Computed values

Within PBE+D3(BJ), the (110) surface plane of CuTe (Fm3̄m) (9.5 Å film) is found to have a WF of 4.47 eV. A (10-10) film of PtCrSb₂ (about 7 Å thick, with As for the outermost Sb) was studied in DFT (LDA), where its WF equals 5.00 eV. The (110) surface of NiSi (Pmmn) (6.6 Å film) was studied in DFT-PBEsol, where its WF equals 4.88 eV. As measured, NiSi (Pnma) has a work function of 4.84 eV (approximate value). The (112̄0) surface plane of CoPt (R3̄m) (6.6 Å film) was studied in DFT-PBEsol, where its WF equals 4.69 eV. The (111) surface plane of alpha-Sn (15.1 Å film, hydrogen-capped) was studied in DFT-PBEsol (remark: doubtful), where its WF equals 4.47 eV. The (100) surface plane of TaW₂Si₆ (C2/m) (15.8 Å film) was studied in r2SCAN+SOC, where its WF equals 4.39 eV. Within DFT-r2SCAN, the (110) surface plane of β-SrSi₂ (I4₁/amd) (10.9 Å film) is found to have a WF of 3.34 eV. The (001) surface plane of B1 HfC (11.5 Å film) was studied in DFT-PBEsol, where its WF equals 4.26 eV. Measurements on HfC (Fm-3m) find a work function of 4 eV. The (112̄0) surface plane of Si₂CGe (R3m) (5.0 Å film) was studied in revPBE, where its WF equals 4.65 eV. The (001) surface plane of B31 RhGe (13.0 Å film) was studied in DFT-PBE, where its WF equals 4.46 eV. The (001) surface plane of FeNi₂ (I4/mmm) (15.9 Å film) was studied in DFT-PBE, where its WF equals 4.53 eV. The (110) surface plane of AuAlGa (F4̄3m) (8.5 Å film) was studied in PBEsol+D3(BJ), where its WF equals 4.69 eV. Within PBE+D3, the (100) surface plane of AlB₂N₂P (Imm2) (3.8 Å film) (remark: doubtful) is found to have a WF of 5.25 eV. Within DFT-PBE, substitutional antimony on the tellurium site in a sheet of ordered GaTe₀.₅Se₀.₅ (under +0.5% of biaxial strain in its plane, 11.1% Sb) (remark: doubtful) is found to have a WF of 5.58 eV. The (11-20) surface of AuAgIn (R3m) (4.7 Å film) was studied in DFT-PBEsol, where its WF equals 4.66 eV. Within vdW-DF, the (110) surface plane of rock-salt TiN (Fm3̄m) (8.9 Å film) is found to have a WF of 2.93 eV. Experiment gives TiN (Fm-3m) a work function of 4.7 eV. The (101) surface plane of TiSb₂ (I4/mcm) (6.5 Å film) was studied in DFT-PBEsol, where its WF equals 4.36 eV. The (101̄0) surface plane of hexagonal close-packed Ir (9.5 Å film) was studied in r2SCAN+rVV10, where its WF equals 5.66 eV. In the lab, Ir (fcc, Fm-3m) shows a work function of 5.27 eV (298 K). The (112̄0) surface plane of WC-type VN (4.1 Å film) was studied in DFT-PBEsol, where its WF equals 4.06 eV. In the lab, VN (Fm-3m) shows a work function of 3.56 eV. A (001) film of VO₂ (about 7 Å thick, with Nb for the outermost V) was studied in DFT (LDA), where its WF equals 4.53 eV. Within DFT-r2SCAN, the (110) surface plane of TaTe₄ (P4/mcc) (9.2 Å film) is found to have a WF of 4.12 eV. Within DFT-PBEsol, the (001) surface of rock-salt LaSb (Fm-3m) (6.5 Å film) is found to have a WF of 3.79 eV. Within DFT-PBE, the (112̄0) surface plane of TiNbCN (R3m) (9.3 Å film) is found to have a WF of 3.56 eV. The (111) surface plane of ordered Ca₀.₂₅Sr₀.₇₅ (Pm3̄m) (13.6 Å film) was studied in DFT-PBE, where its WF equals 2.65 eV. Within revPBE, the (112̄0) surface plane of ordered Hf₀.₅Zr₀.₅N (P6̄m2) (6.3 Å film) is found to have a WF of 3.09 eV. Within DFT-r2SCAN, a (111) film of Rh (about 11 Å thick) is found to have a WF of 5.13 eV. Within DFT-PBEsol, a sheet of NaTiWO₄ (remark: doubtful) is found to have a WF of 6.59 eV. The (010) surface of PtPdSi2 (Pmc21) (6.1 Å film) was studied in DFT-PBE, where its WF equals 4.89 eV. A (001) film of TaSi₂ (about 8 Å thick, with Al for the outermost Si) was studied in MS2, where its WF equals 3.07 eV. Within r2SCAN+rVV10, substitutional phosphorus on the selenium site in a sheet of NbSSe (25% P) (remark: doubtful) is found to have a WF of 6.19 eV. Within DFT (LDA), a sheet of PtSeTe (P3m1) (3 layers) (remark: doubtful) is found to have a WF of 5.46 eV. The (001) surface plane of Ru₂Rh (Cmcm) (6.4 Å film) was studied in DFT-r2SCAN, where its WF equals 5.10 eV.